{"compound": "SnNi₆Sb", "space_group": "P6̄m2", "method": "WC", "remark": "doubtful: it includes the strain energy of another functional's geometry", "mixing energy relative to Ni₃Sn and Ni₃Sb in the P63/mmc structure [meV/atom]": -3.8}